Computed values

Task: estimate the DFT (PBEsol) result for the Fe2PtAu(110) surface (P4/mmm) (slab thickness = 3.8 Å).
Answer: DOS within ~0.2 eV of E_F 0.913 states/eV per atom, spin polarisation near the Fermi level -63.75 % and largest local magnetic moment (spin contribution) 2.986 μB

Task: estimate the DFT (PBEsol) result for Co2Pt2Cu3 (C2/m).
Answer: lowest Γ-point phonon frequency excluding acoustic modes (imaginary reported as negative) 96.52 cm^-1

Q: What does r2SCAN meta-GGA give for V5Mo3 (P4/mmm)?
A: The DOS within ~0.2 eV of E_F is 1.040 states/eV per atom.

Q: What does HSE06 hybrid DFT give for a neutral indium vacancy in Y10In3Te3 (P-62m) (32-atom supercell, referenced to the pure elements) (remark: doubtful: it includes the strain energy of another functional's geometry)?
A: The energy of formation is 3.12 eV.

Task: estimate the TASK result for UHg2 (P6/mmm).
Answer: DOS within ~0.2 eV of E_F 0.699 states/eV per atom, average band velocity magnitude at E_F 2.978 10⁵ m/s, spin polarisation near the Fermi level 63.86 % and largest local magnetic moment (spin contribution) 3.230 μB

Q: What does DFT (PBEsol) give for CaAu2GeS2Se2 (C2)?
A: The directional harmonic mean hole mass ⟨1/m_h*⟩⁻¹ is 0.570 m_e.

Q: What does DFT (PBEsol) give for Ca3PdIn3Ge2 (P31m)?
A: The DOS within ~0.4 eV of E_F is 0.336 states/eV per atom.

Q: What does HSE06 hybrid DFT give for Rb3NbSe3Te (Cmc21)?
A: The atomic volume is 39.0 Å3/atom.